DFT results

formula  symmetry  method  result
orthorhombic Sr3Ag4Sn4  Immm  r2SCAN+rVV10  ρ 6.83 g/cm^3; cohesive energy (E_coh) 3.41 eV per atom; total density of states (TDOS) at EF 0.528 per eV per atom
cubic ScAg2Ga  Fm-3m  r²SCAN  elongation of the crystal's equilibrium form 1; flatness of the Wulff construction 1; weighted surface energy of the Wulff shape 1.12 J/m^2; formation energy at a particle size of 5 nm -0.134 eV per atom; equilibrium morphology sphericity 0.95